Simulation summary

Within HSE, Sr$_{2}$Ca$_{2}$SiGe$_{3}$N$_{4}$ in Pm, #6 is found to have a N(E) within ~0.4 eV of E$_{F}$ of 0.156 states/eV per atom.
Within r2SCAN+SOC, C at the B position in Mg$_{2}$Sc$_{2}$Ir$_{4}$B in I4/mmm, #139 (substituted fraction x = 1/4) is found to have a N(E) within ~0.4 eV of E$_{F}$ of 0.276 states/eV per atom.
Within GGA-PBEsol, Y$_{2}$Rh$_{4}$AlGe$_{3}$ in P$\bar{4}$m2, #115 is found to have a N(E) within ~0.4 eV of E$_{F}$ of 0.579 states/eV per atom, an arithmetic mean of the Voigt and Reuss shear moduli of 35.38 GPa, an isotropic Young's modulus in the Voigt–Reuss–Hill (VRH) scheme of 98.53 GPa, an elastic tensor component C$_{11}$ of 177.1 GPa, an elastic tensor component C$_{12}$ of 142.9 GPa and an elastic tensor component C$_{13}$ of 134.0 GPa.
NbW in P4/nmm, #129 was studied in LDA, where its N(E) within ~0.4 eV of E$_{F}$ equals 0.673 states/eV per atom.
Within r2SCAN-L, a neutral vacancy on the As sublattice in MgRuAs in Pnma, #62 (supercell size: 24 atoms) is found to have a N(E) within ~0.4 eV of E$_{F}$ of 0.468 states/eV per atom.
MnPd$_{4}$Cu$_{2}$Ni$_{2}$ in Imm2, #44 was studied in r²SCAN, where its N(E) within ~0.4 eV of E$_{F}$ equals 0.619 states/eV per atom, its spin polarisation in the vicinity of the Fermi level equals -45.71 %, its largest local magnetic moment (spin contribution) equals 3.967 μB and its mixing energy relative to MnPd$_{4}$Cu$_{4}$ and MnPd$_{4}$Ni$_{4}$ in the I4/mmm structure equals 16.11 meV/atom.
A neutral Ta-on-Hf antisite (site 6 of 7) in Hf$_{7}$TaC$_{6}$N$_{2}$ in Cm, #8 (supercell size: 48 atoms) was studied in HSE, where its N(E) within ~0.4 eV of E$_{F}$ equals 0.181 states/eV per atom.
Within HSE06+D3(BJ), WVS3Se in P3m1 is found to have a N(E) within ~0.4 eV of E$_{F}$ of 0.077 states/eV per atom, a spin polarisation in the vicinity of the Fermi level of -17.33 % and a largest local magnetic moment (spin contribution) of 1.055 μB.